compound; case; functional; remark; change in formation energy at -2% biaxial strain in the (001) plane in the most favourable orientation (charge -1, Fermi level at the valence band top) [meV]; change in formation energy at +2% biaxial strain in the (001) plane in the most favourable orientation (charge -1, Fermi level at the valence band top) [meV]
zinc blende gallium monophosphide; hafnium replacing gallium, lowest-energy configuration for each charge state; HSE06 hybrid DFT; "a charge isn't stable at this strain; not checked against measurements"; 36; -288